formula, symmetry, method, result
triclinic Ag1 Cu1 S1 Si1 Te3 Zn1, P1, MACE-MPA-0 (machine-learned potential), lowest optical phonon frequency at Γ (imaginary shown as negative) 44.88 cm^-1
orthorhombic Al2 In3 N1 P4, Imm2, PET-OMAD-S (machine-learned potential), lowest optical phonon frequency at Γ (imaginary shown as negative) 51.38 cm^-1; average lattice thermal conductivity at 300 K 13.53 W/(m·K); average lattice thermal conductivity of the isotopically pure crystal at 300 K 13.55 W/(m·K)